Task: estimate the BEEF-vdW result for TaNbW2Co8 (P3m1).
Answer: density of electronic states g(E) within roughly 0.4 eV on either side of the Fermi level 1.587 states/eV per atom

Q: What does optB86b-vdW give for Sb2AsTe (R-3m) (on the lattice of Bi2AsTe)?
A: The calculated Eg is 0.00 eV.

Q: What does PBE0 give for CrO₂Sr (P4/mmm)?
A: The total magnetic moment per atom is 0.00 μB per atom.

Task: estimate the DFT-PBEsol result for AuIn₂Ni₅ (I4/mmm).
Answer: incompressibility 173 GPa

Task: estimate the TM result for AlBa₂Ga (R3m) (remark: doubtful: it includes the strain energy of another functional's geometry).
Answer: formation energy per atom -0.29 eV atom⁻¹

Q: What does PET-OMat-S (machine-learned potential) give for Mn₆Ni₄PdPt₃ (P1) (remark: not the ground state)?
A: The shear modulus (VRH average) is 56.44 GPa, the Young's modulus (Voigt–Reuss–Hill average) is 147.9 GPa, the Voigt-Reuss-Hill Poisson ratio ν_VRH is 0.310, the polycrystalline P-wave velocity is 4.336 km s⁻¹, the S-wave velocity of the polycrystalline material is 2.274 km s⁻¹ and the Debye temperature derived from elastic moduli is 316.8 K.

Task: estimate the SevenNet-l3i5 (machine-learned potential) result for AsGa₅InSb₅ (P3m1).
Answer: formation energy per atom -0.16 eV atom⁻¹

Task: estimate the DFT-r2SCAN result for Ca2CdZnSe4 (I-42m).
Answer: formation energy per atom -1.35 eV atom⁻¹

Q: What does rSCAN give for AsGa₃N₂ (R3) (P = 3 GPa) (remark: doubtful: the gap is so narrow that the bands may be crossed or inverted)?
A: The calculated Eg (direct) is 0.051 eV.

Task: estimate the DFT-HSE06 result for AgAl₂Cu₃Ga₂Te₈ (C2) ((001) biaxial strain, ε∥ = +1.6%, ε⊥ = 0).
Answer: calculated Eg (direct) 0.868 eV, strain energy Es 7.573 meV/atom and direction-averaged in-plane stress σip (positive for tension) 1.676 GPa

Task: estimate the SevenNet-l3i5 (machine-learned potential) result for K₂O₉Ti₄ (C2/m) (P = 12 GPa).
Answer: mean atomic volume 12.0 A^3/atom

Task: estimate the DFT-HSE06 result for InMgPd₆ (P4/mmm) (remark: without LO-TO splitting).
Answer: highest phonon wavenumber at q = 0 (without LO–TO splitting) 238 1/cm

Task: estimate the DFT-HSE06 result for TaCoGa2 (Cmcm).
Answer: formation energy per atom -0.11 eV atom⁻¹

Q: What does DFT-PBEsol give for Co₇Rh (Fm3̄m) ((001) biaxial strain, ε = +3%)?
A: The crystal density is 9.593 g/cm³, the mean NN distance is 2.483 angstrom, the minimum first-shell distance around Rh is 2.483 angstrom, the maximum first-shell Rh–neighbour separation r_max is 2.565 angstrom and the relative change in the (001) interplanar spacing is -3.739 %.

Q: What does PBEsol+DMFT give for Mn₂Sc (Fd3̄m) (at the lattice parameters of HoMn₂)?
A: The calculated Eg is 0.00 eV.

Task: estimate the DFT-HSE06 result for NiS₄Zr₂ (Cm).
Answer: calculated Eg (direct) 0.791 eV